When indium-doped wurtzite AlN, 25% of cation sites, column-ordered along the c direction (Al36In12N48 supercell, zero stress) is calculated with HSE06, the stiffened longitudinal acoustic velocity along c is 8.98 km s⁻¹.
We ran LDA on wurtzite AlN with 8.33% Nd on the cation sublattice (zero pressure, one Al44Nd4N48 SQS) and found that its stiffened longitudinal acoustic velocity along c is 9.56 km s⁻¹.
When (Zn, Zr)-codoped w-GaN with Zn on 8.33% and Zr on 8.33% of cation sites ((0001) film, in-plane biaxial strain 0%, a single quasi-random Ga40Zn4Zr4N48 configuration) is calculated with r²SCAN+rVV10 (remark: not checked against measurements), the stiffened longitudinal acoustic velocity along c is 7.58 km s⁻¹.
When wurtzite GaN with 8.33% La on the cation sublattice ((0001) film, in-plane biaxial strain +3%, a single quasi-random Ga44La4N48 configuration) is calculated with r²SCAN+rVV10 (remark: not checked against measurements), the stiffened longitudinal acoustic velocity along c is 7.24 km s⁻¹.